PtS2 (P-3m1), sheet, 3 layers by PBE+D3(BJ) => average nearest-neighbor distance ⟨dNN⟩ 2.392 Å, thickness between the outermost atoms 11.90 Å, average interlayer spacing 4.723 Å
monoclinic CdFeCl4 (C2/m, #12), two-dimensional (2D) nanosheet, 2 layers thick by DFT-PBE => work function 5.3 eV
monoclinic HfTi5N6 (P2/m, #10) by DFT-r2SCAN => near-Fermi-level density of states (DOS, window half-width ≈ 0.4 eV) 0.397 states/eV per atom
rhombohedral Na3YCl6 (R-3, #148), (11-20) facet, 7.0 Å thin film by DFT-PBEsol => ionization energy 7.1 eV
Si2CGe (P3m1) by SCAN => near-Fermi-level density of states (DOS, window half-width ≈ 0.4 eV) 0.169 states/eV per atom
tetragonal Zn2SeO (P-4m2, #115) by DFT-PBEsol => calculated density 5.695 g/cm³, average nearest-neighbor distance ⟨dNN⟩ 2.134 Å, average distance between Se and its 4 nearest neighbours 2.388 Å, average distance between O and its 4 nearest neighbours 2.049 Å
Sc3TiN4 (Pm-3m), neutral Sc vacancy, 32-atom cell by DFT-PBEsol => average nearest-neighbor outward relaxation at the defect site 0.077 Å, largest host-atom relaxation distance 0.189 Å
rhombohedral V3CrTe6 (R-3, #148) by DFT-PBE => magnetic moment 0.9 μB per atom